DFT results

Q: What does RPBE//rev-vdW-DF2 give for CH3(ads) on Ru(10-11) (0.93 nm² cell)?
A: The average adsorption energy per adsorbate at a coverage of 1.1 nm⁻² (negative if bound) is -1.96 eV, the average adsorption energy per adsorbate at a coverage of 3.2 nm⁻² (negative if bound) is -1.92 eV, the average adsorption energy per adsorbate at a coverage of 5.4 nm⁻² (negative if bound) is -1.74 eV, the average adsorption energy per adsorbate at a coverage of 7.6 nm⁻² (negative if bound) is -1.57 eV, the average adsorption energy per adsorbate at a coverage of 8.6 nm⁻² (negative if bound) is -1.44 eV and the average adsorption energy per adsorbate at a coverage of 9.7 nm⁻² (negative if bound) is -1.38 eV.